First-principles data

Formula; Symmetry; Method; Remark; Calculated energy band gap [eV]
SrTa2Sb2O9; R32, #155; HSE06; -; 4.12
DyIn3O6; I212121, #24; HSE06; 4f levels left out; 3.14
GdPd15PSe31; P1; HSE06; -; 0.59
CsCaSb; P4/nmm, #129; HSE06+D3; -; 2.41
Na2SiTeO6; R3, #146; r2SCAN+rVV10; -; 4.14
Ge20Si3; Pm-3n, #223; HSE06; -; 1.77
Ga15BiSb16; I-43m, #217; HSE06; -; 0.09
CsRbGdLuO4; Pmma, #51; HSE06; -; 4.27